First-principles data

Formula  Space group  System  observed  Method  Remark  Result
CrB-type CaSi  #63  -  -  revTPSS  -  average DOS within approximately ±0.2 eV of the Fermi level 0.443 states/eV per atom; Fermi velocity averaged over the Fermi surface 3.461 10⁵ m/s
CdHgAsCl  #156  P = 0.5 GPa  -  DFT (PBEsol)  -  computed E_gap 0.0 eV
Co₂HfGa₂  #139  -  -  MACE-MPA-0 (machine-learned potential)  without LO-TO splitting  highest phonon wavenumber at q = 0 (without LO–TO splitting) 292 cm⁻¹
CdSnO₃  #12  -  CdSnO3 (phase not stated): bulk modulus 185 GPa  MACE-MPA-0 (machine-learned potential)  -  B0 95 GPa
PtNi3Ti2Si2  Pm  -  -  DFT (PBE)  -  average DOS within approximately ±0.2 eV of the Fermi level 0.473 states/eV per atom
SiSn  Amm2  -  -  DFT (PBE)  -  computed E_gap 0.0 eV
cubic YH₃  -  biaxial ε∥ = +2.4%, (001) plane  -  r2SCAN meta-GGA  -  average DOS within approximately ±0.2 eV of the Fermi level 0.049 states/eV per atom; strain energy 1.152 meV per atom; half-trace of the in-plane stress tensor (compression negative) 1.340 GPa
Si₃CSn₂  #156  -  -  rev-vdW-DF2  -  average DOS within approximately ±0.2 eV of the Fermi level 0.144 states/eV per atom
GeSi2N4  Pm  +1.6% uniaxial strain along [001]  -  HSE06@PBE  -  computed E_gap 5.2 eV
BaSnTi2O6  Amm2  -  -  RPBE  doubtful: it relaxed to a cell whose proportions differ from the given one's by over 8%  V/N 14 Å³/atom
ordered MoSe₀.₅S₁.₅  -  2D sheet, +1.6% equibiaxial in-plane strain  -  r2SCAN meta-GGA  doubtful  ionization potential 5.7 eV
In₅Ga₃P₃Sb₅  #6  biaxial ε∥ = -1.2%, (100) plane  -  PET-OMAD-S (machine-learned potential)  -  V/N 28 Å³/atom
SnSi₅  #119  -  -  DFT (PBEsol)  -  B0 81 GPa
rock salt YAs  -  -  -  DFT (PBEsol)  without LO-TO splitting  highest phonon wavenumber at q = 0 (without LO–TO splitting) 189 cm⁻¹
Sr₂TiRuO₆  #123  biaxial ε∥ = -1.5%, (001) plane  -  optB88-vdW  -  V/N 12 Å³/atom
Ca₂TiSiO₆  #123  under uniaxial strain of +0.5% in the [110] direction  -  DFT (PBE)  doubtful  mh* (harmonic average over directions) 1.084 m_0
Pd₂Ge  #62  -  -  DFT (PBE)  doubtful: it includes the strain energy of another functional's geometry  enthalpy of formation -0.5 eV/atom
NbZr₃O₈  #139  -  -  DFT (PBEsol)  doubtful: it includes the strain energy of another functional's geometry  enthalpy of formation -3.2 eV/atom
4H-GeC  #186  initially P63mc, polymorph 1  -  TPSS  -  computed E_gap 2.1 eV
Ga₄TeSeS₂  -  2D sheet  -  DFT (PBEsol)  -  electron effective mass 0.21 m_0
Ni₃Cu₃Sn₂  #25  -  -  DFT (PBE)  -  enthalpy of formation -0.1 eV/atom
ordered In₀.₇₅Ga₀.₂₅Se  -  2D sheet  -  MS2  doubtful  electron affinity χ 4.4 eV
TaFe₂Al  #225  lattice fixed to that of CrFe₂Al  -  DFT (PBEsol)  -  computed minimum direct band gap 0.217 eV
ordered W₀.₇₅Mo₀.₂₅Se₂  #187  biaxial ε∥ = -2%, (0001) plane  -  GFN1-xTB (tight binding)  -  V/N 18 Å³/atom
ZrTiCo₂Sb₂  #115  -  -  HSE03  -  computed minimum direct band gap 1.298 eV
ordered Ta₀.₅Nb₀.₅P  #44  biaxial ε∥ = -2%, (010) plane  -  r2SCAN meta-GGA  -  lowest q = 0 optical phonon frequency ν_opt (minus sign if imaginary) 167.6 cm⁻¹
Co2NiSi6  I4/mmm  +2% biaxial strain in the (001) plane  -  DFT (PBE)  -  average DOS within approximately ±0.2 eV of the Fermi level 0.248 states/eV per atom
AlB₃N₂P₂  #156  biaxial ε∥ = +2.4%, (0001) plane  -  PBE+D3(BJ)  -  computed E_gap 0.0 eV
WMo₂ReSe₈  -  2D sheet  -  optB86b-vdW  -  average DOS within approximately ±0.2 eV of the Fermi level 0.410 states/eV per atom
ZnSnO₃  #155  P = 5 GPa  -  rigid-ion Morse (force field)  -  V/N 11 Å³/atom
Cd2HgZnS4  P3m1  -3% uniaxial strain along [11-20]  -  DFT (PBEsol)  -  strain energy 3.738 meV per atom; uniaxial normal stress (compression negative) -1.615 GPa
GeSSe  -  2D sheet, lattice fixed to that of SnSSe  -  TPSS  -  ionization potential 6.3 eV